Simulation summary

r2SCAN predicts that the (001) surface of GaAl3O6 (P-1) has a surface energy of 0.82 J/m².
r2SCAN+rVV10 gives α-Hf2O(PO4)2 a density of 5.61 g/cm³, an energy above competing phases of -27 meV/atom and a cohesive energy of 6.70 eV/atom.
r2SCAN gives Cu2InAlS4 (I-42m) a formation energy of -0.81 eV per atom.
r2SCAN predicts that Ag2ZnSiTe3S (Cm) has a shear modulus of 17 GPa and a Young's modulus of 46 GPa.
the study of a defect (r2SCAN+rVV10, against HSE06's band edges) gives a Zn-for-In substitution in CdInPS (R3m) a defect's formation energy in mid-gap, under the growth that favours it of 0.56 eV.
HSE06 gives BaLa2Te4 (Pnma) a calculated band gap of 1.48 eV.
r2SCAN gives LaMg11Zn (C2/m) a density of 2.60 g/cm³, an energy above competing phases of 2 meV/atom, a cohesive energy of 1.96 eV/atom and a states at Fermi level of 0.36 per eV per atom.
r2SCAN gives the (110) surface of Al2GeTe (I-42d) (remark: on (110), next to Al and Ge) an energy of H2's fragments side by side in r2SCAN of -0.92 eV.
r2SCAN predicts that NaNi2Al (P63/mmc) has a formation energy of 0.01 eV per atom.
r2SCAN predicts that the (10-12) surface plane of Hf2TaC3 (P-3m1) has a work function of 3.54 eV.
B3LYP gives KBa7W8O32 (P1) a volume of 17.6 Å³ per atom.
r2SCAN+rVV10 gives LaBO3 (Pnma) a formation energy of -3.39 eV per atom.
r2SCAN+rVV10 predicts that Sr3CdO (P4/mmm) has a shear modulus of 23 GPa and a Young's modulus of 57 GPa.
LDA gives Cd4BeSe5 (I-4) a net magnetic moment of 0.00 μB per atom.
r2SCAN predicts that BaPtIn2 (Cmcm) has a formation energy of -0.78 eV per atom.
r2SCAN predicts that the (1 0 0) surface plane of SrCaPb (Pnma) has a surface energy of 0.62 J/m².
r2SCAN gives the (2 1 1) surface plane of Ba16PrAg8Sc7O32 (I4/mmm) a surface energy of 0.89 J/m².
r2SCAN+rVV10 gives SbTe (P-3m1) an elongation of the equilibrium shape of 1, a flatness of the equilibrium shape of 2.32, a share of the equilibrium shape on its main form of face of 53 %, a mean surface energy of the equilibrium shape of 0.29 J/m² and a formation energy of a 5 nm particle of -0.018 eV per atom.
r2SCAN+rVV10 gives MnGe2S4 (R-3m) a largest atomic moment of 3.80 μB, a magnetisation of 0.00 T, a size of the spin polarisation at Fermi level of 0.00 % and a lead of parallel spins over the best other order of -69 meV per magnetic atom.
PBEsol predicts that CdGa2SnAs4 (I-42m) has a volume of 25.2 Å³ per atom.
r2SCAN gives the (0 1 0) surface plane of Cs2LiNbO4 (Cmc21) an ionization potential of 4.29 eV.
r2SCAN predicts that Ti7Re(CO3)16 (P-1) has a volume of 11.6 Å³ per atom.
r2SCAN gives NaNb3O8 (P21/m) a formation energy of -2.74 eV per atom.
r2SCAN+rVV10 predicts that the (-2 1 1) surface plane of PdTe7Se32 (P1) (remark: perhaps lowered by a distortion) has a surface energy of 0.22 J/m².
r2SCAN gives Mg7Mn(O2)8 (R-3) a shear modulus of 87 GPa and a Young's modulus of 216 GPa.
r2SCAN+rVV10 gives CaIrSn (Pnma) a net magnetic moment of 0.00 μB per atom.
r2SCAN predicts that Ni2CuIn (Fm-3m) has a calculated band gap of 0.00 eV.
HSE06 with spin-orbit coupling where it matters, at 300 K predicts that ordered In0.5Ga0.5N (I-42d) has a density-of-states mass of the electrons in HSE06 of 0.13 mₑ.
r2SCAN+rVV10 predicts that Sc2AuAl3 (Pmm2) has a volume of 18.3 Å³ per atom.
the study of doping limits (r2SCAN, against HSE06's band edges) predicts that Ag2CdGeTe3Se (Cm) has a n-type doping limit below the conduction-band bottom of 0.086 eV and a p-type doping limit above the valence-band top of 0.03 eV.
a hydrogen-like model (on r2SCAN's band mass) predicts that interstitial Ag in InGa7As8 (F-43m) (remark: a hydrogen-like estimate) has a defect's donor level, below the conduction-band bottom of 0.00 eV and a defect's deepest level, from the nearer band edge of 0.00 eV.
r2SCAN+rVV10 gives Na2CuAl7 (P4mm) (face: (0 0 1)) (remark: with most of the surface rearranged) a share of the equilibrium shape on {001} of 10 %.